First-principles data

crystal  symmetry  case  functional  remark  result
A15 Nb3In  -  gallium substitutional on niobium, site fraction 1/24  DFT (r2SCAN)  -  density of states within about 0.4 eV of the Fermi level 1.018 states/eV per atom
TaIrCo6  P4/mmm  -  DFT (r2SCAN)  -  density of states within about 0.4 eV of the Fermi level 0.857 states/eV per atom; spin polarisation near the Fermi level -53.07 %; largest spin moment on one atom 1.853 μB
TaWS3Se  P1  Bi substituting for Se (next to 2 Ta and 1 W), 1 in 4  rVV10  -  density of states within about 0.4 eV of the Fermi level 0.413 states/eV per atom
tetragonal CaNi4AsP2  P4/mmm, #123  -  hybrid DFT (HSE06)  -  density of states within about 0.4 eV of the Fermi level 0.406 states/eV per atom
PuPt2Si2  P4/nmm  Ga substituting for Si (4-fold site), 25% Ga  hybrid DFT (HSE06)  not the ground state  density of states within about 0.4 eV of the Fermi level 0.416 states/eV per atom; spin polarisation near the Fermi level 2.39 %; net spin moment of the cell 10.69 μB; largest spin moment on one atom 4.918 μB
trigonal NbS  P3m1, #156  -  DFT (r2SCAN)  -  density of states within about 0.4 eV of the Fermi level 0.542 states/eV per atom
RbEuS2  R-3m  Sb substituting for S, 1 in 14  DFT (r2SCAN)  -  density of states within about 0.4 eV of the Fermi level 0.946 states/eV per atom; spin polarisation near the Fermi level 99.87 %; net spin moment of the cell 47 μB; largest spin moment on one atom 6.649 μB
FePt  Pmma  neutral Fe vacancy, 32-atom cell  DFT-PBEsol  -  density of states within about 0.4 eV of the Fermi level 0.857 states/eV per atom; spin polarisation near the Fermi level 1.03 %; net spin moment of the cell 2.864 μB; largest spin moment on one atom 2.897 μB